Compound	System	Method	Remark	Log10 of the rate constant of the reaction from the adsorbed state in s⁻¹ (250 °C)
bare Mo(110) surface	reaction Mo(NtBu)2(NMe2)2 → Mo(NtBu)(NMe2)2* + NtBu* (Mo(NtBu)2(NMe2)2 = bis(tert-butylimido)bis(dimethylamido)molybdenum) at a full inhibitor layer of butanal (bound by butanal → C4H7O* + ½ H2; 5.9 per nm²), lateral cell area 1.54 nm², under 10 Pa of gas	transition-state theory on optB88-vdW//r2SCAN+rVV10	not checked against measurements; a structure isn't fully relaxed; a surface atom is drawn up, over an unknown barrier; from a constrained structure, not a true saddle; its electronic state is in doubt; the inhibitors move aside, over an unknown barrier; with estimated vibrations	-46.6